## TiPtSe2Te2 (P3m1, No. 156), [1-100] axis strained uniaxially by +3%
optB88-vdW results
average DOS within approximately ±0.2 eV of the Fermi level: 0.446 states/eV per atom

## C4Cl3CoO4Pb (R3, No. 146)
r2SCAN+D3(BJ) results
softest optical mode frequency at q = 0 (negative if unstable): 45.98 cm-1

## FeNi (Pmma, No. 51), in the unit cell of FePd
GGA-PBEsol results
mean nearest-neighbour (NN) spacing: 2.607 Å
average distance from the Ni site to its 12 nearest neighbors: 2.650 Å

## LaSc3As4Se4 (Pm, No. 6)
GGA-PBEsol results
mean atomic volume: 21 A^3/atom

## C3F6 (P-1, No. 2)
rVV10 results
softest optical mode frequency at q = 0 (negative if unstable): 36.37 cm-1

## Y8AlSb3Te4 (R-3m, No. 166)
MACE-MPA-0 (machine-learned potential) results
bulk modulus B0: 55 GPa

## W4MoGe3 (I4/mcm, No. 140)
GGA-PBEsol results
E_f: 0.1 eV atom⁻¹

## ordered Ge0.75Sn0.25Se0.5Te0.5 (P4mm, No. 99), +1.6% [110] uniaxial strain, lateral dimensions fixed
PET-OMat-S (machine-learned potential) results
strain energy Es: 2.281 meV per atom
tension-positive uniaxial stress: 1.672 GPa

## LiSrHfNbO6 (F-43m)
HSE results
calculated direct gap Eg,dir: 4.020 eV

## TiVGe (I4/mmm, No. 139)
OFR2 results
average DOS within approximately ±0.2 eV of the Fermi level: 0.553 states/eV per atom

## HfNi3Si4 (Pm, No. 6), -3% (010) biaxial strain
r²SCAN results
cell parameter a: 4.813 Å
unit-cell edge length b: 3.602 Å
unit-cell edge length c: 6.297 Å
D_calc: 7.346 g/cm3
mean nearest-neighbour (NN) spacing: 2.318 Å
shortest Ni–neighbor distance in the first coordination shell: 2.242 Å

## Mg2TaN3 (C2/c), -0.75% uniaxial strain along [010]
r²SCAN results
directionally averaged hole effective mass (harmonic mean): 0.606 m_0
strain energy Es: 0.278 meV per atom
tension-positive uniaxial stress: -0.857 GPa

## K2SnH5F (I4mm, No. 107)
SevenNet-0 (machine-learned potential) results
E_f: -0.5 eV atom⁻¹

## MnCo5Al6 (Cmmm, No. 65)
GGA-PBEsol results
mean atomic volume: 11 A^3/atom

## Ba2Fe2OSe2Cl2 (I4/mmm)
r²SCAN results
net spin moment: 0.9 μB per atom

## ScGeTe4 (Cmc21, No. 36), at a pressure of 1.5 GPa
vdW-DF3-opt2 results
average DOS within approximately ±0.4 eV of the Fermi level: 0.432 states/eV per atom